First-principles data

At the r²SCAN+rVV10 level, SiH3(NMe2) adsorbed on bare CoSi2(111), ending in a Si-Co-Si trilayer (coverage 0.91 per nm², intact) (remark: at best metastable, as a reacted form is lower in r2SCAN+rVV10) shows a shortest N_ads–Si_surf bond distance of 2.01 Å, a maximum change in Si–N bond length upon adsorption of 0.107 Å, a maximum change in C–N bond length upon adsorption of 0.045 Å and a maximum change in Si–H bond length upon adsorption of -0.011 Å.